Computed values

r2SCAN run on CSi7 [No. 1], neutral Si_{C} center, under -0.75% of biaxial strain in the (001) plane (on the ordered crystal's own axes), 32-atom cell finished: density of states within about 0.4 eV of the Fermi energy = 0.041 states/eV per atom
optB88-vdW run on ReMo2WS8 [No. 25], P_{S} center (next to 1 Mo and 2 W), 6.25% P finished: density of states within about 0.4 eV of the Fermi energy = 0.298 states/eV per atom